Hf(NH)Br(a) → HfNBr(a) + H(a) on HfN(100)-Hf/N was studied in harmonic transition-state theory on optB88-vdW//rev-vdW-DF2 (remark: the same calculation in rev-vdW-DF2 missed its lab check on barriers; the program warned about an electronic state; the barrier may be too low, as DFT didn't follow the whole path), where its log10 of the forward rate constant in s⁻¹ (200 °C) equals 1.7, its log10 of the forward rate constant in s⁻¹ (300 °C) equals 3.6, its log10 of the forward rate constant in s⁻¹ (400 °C) equals 5.0 and its log10 of the backward rate constant in s⁻¹ (300 °C, per site at unit coverages) equals 5.8.